Compound  Space group  System  Method  Average volume per atom [Å3/atom]
ZrIn2Ga  I4/mmm  at 0.5 GPa  HSE06  20.5
TaV2C2  R-3m  -  GGA-PBEsol  10.9
B20 RuGe  P213  -  PET-OMat-S (machine-learned potential)  14.6
K2Ga2GeO6  C2/m  external pressure of 9 GPa  HSE06  11.8